Computed values

With RPBE, we obtain for Co impurity at the Σ5 (210)[001] symmetric tilt grain boundary in face-centered cubic Ir (one solute atom per 0.83 nm²) (remark: only its sign in r2SCAN was checked against measurements; the fracture surfaces are metastable) a solute-induced change in the work of separation per solute atom in the Rice-Wang model, lowest-energy site on either fracture surface (negative = embrittling) of -0.40 eV.
Calculations on Hf-doped Cu(111)/bcc Ta(110) coincidence interface (one solute atom per 0.78 nm², matched at 14:10 surface cells, rotated by 10.2°, Ta strained by 3.1% and -2.7%) with PBEsol (remark: the same calculation in r2SCAN missed its lab check; an idealized interface, with no sites tried inside the Ta; the conductor would break within itself first) yield a Rice-Wang change in cleavage work per impurity atom (negative when embrittling), impurity left on the Cu side of the cleaved interface of 0.20 eV.
With RPBE, we obtain for Cl on the Si site at the (114)[1-10] symmetric tilt grain boundary in C11b MoSi2 (one solute atom per 0.81 nm²) (remark: not checked against measurements; the fracture surfaces are metastable) a change in ideal work of separation per segregant atom, Rice-Wang thermodynamic model, segregant remaining at its as-fractured site (negative if embrittling) of -2.49 eV.
Calculations on Cr impurity at the (10-12) symmetric tilt boundary with [1-210] tilt axis in hexagonal close-packed Ru (one solute atom per 0.69 nm²) with PBEsol (remark: only its sign in r2SCAN was checked against measurements) yield a solute-induced change in the work of separation per solute atom in the Rice-Wang model, lowest-energy site on either fracture surface (negative = embrittling) of 0.77 eV.
With RPBE, we obtain for interstitial C at the metastable form of the coincidence interface of Al3Sc(111) with N-terminated wurtzite AlN(000-1) (one solute atom per 1.16 nm², matched at 4:13 surface cells, rotated by 13.9°, AlN strained by 3.2% and 3.2%) (remark: the same calculation in r2SCAN missed its lab check; an idealized interface, with no sites tried inside the AlN; the clean interface may be only metastable; the conductor would break within itself first; the fracture surfaces are metastable; includes a transfer of charge that parted faces wouldn't have) a Rice-Wang change in cleavage work per impurity atom (negative when embrittling), impurity left on the AlN side of the cleaved interface of -0.96 eV.
With r²SCAN, we obtain for S at the Rh(111)/TaN(0001) coincidence interface with Ta-terminated WC-type TaN (one solute atom per 1.00 nm², matched at 16:13 surface cells, rotated by 13.9°, TaN strained by 1.5% and 1.5%) (remark: this method missed its lab check; an idealized interface, with no sites tried inside the TaN; the host has moments that may be an artifact; the conductor would break within itself first) a Rice-Wang change in cleavage work per impurity atom (negative when embrittling), impurity left on the TaN side of the cleaved interface of -4.41 eV and a change in Griffith work of interfacial separation due to the solute, per unit area, solute on the TaN free surface after cleavage of -0.71 J/m2.
Calculations on Ru impurity at the Σ5 (310)[001] symmetric tilt grain boundary in face-centered cubic Rh (one solute atom per 0.91 nm²) with RPBE (remark: only its sign in r2SCAN was checked against measurements) yield a solute-induced change in the work of separation per solute atom in the Rice-Wang model, lowest-energy site on either fracture surface (negative = embrittling) of 0.00 eV.
With r²SCAN, we obtain for W-doped Ru(0001)/bcc Ta(110) coincidence interface (one solute atom per 0.76 nm², matched at 6:5 surface cells, rotated by 19.5°, Ta strained by 0.2% and -1.8%) (remark: this method missed its lab check; an idealized interface, with no sites tried inside the Ta; the conductor would break within itself first) a Rice-Wang change in cleavage work per impurity atom (negative when embrittling), impurity left on the Ta side of the cleaved interface of 2.19 eV and a solute-induced change in work of separation, with the solute on the Ta side after fracture of 0.46 J/m2.
Calculations on Cl substituting for Ni at the coincidence interface of NiAl(110) with two sheets of graphene (one solute atom per 1.04 nm², matched at 9:20 surface cells, rotated by 30°, graphene strained by 0.8% and -1.2%) with RPBE+D4 (remark: the same calculation in r2SCAN missed its lab check; an idealized interface, with no sites tried inside the graphene) yield a Rice-Wang change in cleavage work per impurity atom (negative when embrittling), impurity left on the NiAl side of the cleaved interface of -0.55 eV.
With r²SCAN, we obtain for Ti on the Al site at the (112)[1-10] symmetric tilt grain boundary in θ-CuAl2 (one solute atom per 0.83 nm²) (remark: not checked against measurements; the fracture surfaces are metastable) a change in ideal work of separation per segregant atom, Rice-Wang thermodynamic model, segregant remaining at its as-fractured site (negative if embrittling) of 1.69 eV, a change in work of separation per area, solute retained at the site exposed by cleavage of 0.33 J/m2 and a solute segregation energy to the free surface of CuAl2, substitutional bulk reference, no migration to another surface site after cleavage (negative favours segregation) of 1.25 eV.
Calculations on interstitial N at the coincidence interface of C54 TiSi2(001) with two sheets of graphene (one solute atom per 0.59 nm², matched at 1:4 surface cells, rotated by 0.1°, graphene strained by -2.8% and -3.4%, with a the shortest axis and c the longest) with rev-vdW-DF2 (remark: the same calculation in r2SCAN missed its lab check; an idealized interface, with no sites tried inside the graphene) yield a Rice-Wang strengthening energy per solute atom (negative if embrittling) with the solute on the graphene fracture surface of 5.57 eV.
With PBEsol, we obtain for Ru on the Ti site at the (131) twin boundary in C54 TiSi2 (one solute atom per 0.73 nm², with a the shortest axis and c the longest) (remark: not checked against measurements) a change in ideal work of separation per segregant atom, Rice-Wang thermodynamic model, segregant remaining at its as-fractured site (negative if embrittling) of -0.45 eV.